- monoclinic InCu2Si (P21/m, monoclinic): DFT-r2SCAN minimum distance between any two atoms 2.403 Å